First-principles data

formula  system  theory  distance from the I atom to its nearest neighbour, Sb (charge +1) [Å]  displacement of the I atom from the lattice site (charge +1) [Å]  distance from the I atom to its nearest neighbour, Sb (charge -1) [Å]  displacement of the I atom from the lattice site (charge -1) [Å]
orthorhombic Sb₂Se₃  I_Se center, 4c site, 3-fold coordinated by antimony, average site–Sb distance 2.76 Å  HSE  3.07  0.24  3.07  0.28